Cr2F5 (C2/c), -2.25% uniaxial strain along [010] by revPBE → calculated energy gap 0.27 eV